| compound | symmetry | case | functional | remark | relaxed interlayer distance between layers 1 and 2 from the top [Å] | relaxed interlayer distance between layers 2 and 3 from the top [Å] | relaxed interlayer distance between layers 3 and 4 from the top [Å] |
|---|---|---|---|---|---|---|---|
| TiAl | P4/mmm | unsupported (111) film with a thickness of 3.01 nm, made, 13 atomic layers thick, indices refer to the four-atom unit cell | r²SCAN | magnetic here, unlike the bulk, perhaps spuriously | 2.308 | 2.315 | 2.312 |